At the PET-OMAD-S+D3(BJ) (machine-learned potential) level, InAlPAs in #156 (-1.5% uniaxial strain parallel to [1$\bar{1}$00]) shows an E$_{strained}$ − E$_{unstrained}$ of 1.307 meV/atom and an axial stress under uniaxial loading (tensile positive) of -1.188 GPa.
According to optB86b-vdW, Ta$_7$Ir in #229 has a Poisson's ratio (Voigt–Reuss–Hill average) of 0.387, a longitudinal wave speed c$_L$ in a polycrystal of 4.112 km/s, a v$_t$ (polycrystal) of 1.763 km/s and a θ$_D$ from the mean sound velocity of 229.4 K.
At the DFT-PBEsol level, KNa$_2$VSe$_4$ in #121 shows an average volume per atom of 29 Å³/atom.
At the HSE06+D3 level, C4H16B5NO11 in P1 (+1.5% biaxial strain in the (001) plane) shows a m$_e$* of 0.73 m_e.